First-principles data

PBE predicts that a (11-20) slab of IrAl₃ intermetallic (P6₃/mmc) (8.6 Å thick film) has a calculated band gap of 0.0 eV. revPBE predicts that a two-dimensional crystal of lanthanum diiodide (I4/mmm) (1 layer thick) has a work function of 3.9 eV. PBEsol predicts that AgCuSn intermetallic (I4/mmm) has a volume of 17 Å³/atom. r2SCAN predicts that yttrium scandium nitride (YSc₂N₃) (P2/m) has a lattice constant a of 5.697 Å, a lattice constant b of 3.290 Å and a lattice constant c of 8.054 Å.